Computed values

Task: estimate the vdW-DF2 result for COS adsorbed on bare W(110) (coverage 0.88 per nm², intact) (remark: at best metastable, as a reacted form is lower in r2SCAN+rVV10).
Answer: shortest bond from adsorbate C to surface W 2.13 Å